Calculated properties

At the r2SCAN meta-GGA level, Cs₃BP₂(110) (space group No. 15) (thickness t = 6.6 Å) shows an ionisation energy of 2.31 eV. According to GGA-PBEsol, the Uᵢ[0] defect in USb₂ (uranium diantimonide) (space group No. 129) (24-site supercell) has an electronic DOS in a window of about ±0.4 eV centered on the Fermi energy of 2.016 states/eV per atom, a spin polarization near E_F of 39.45 %, a total magnetization of the cell of 6.912 Bohr magnetons and a maximum site-projected spin moment of 1.802 Bohr magnetons.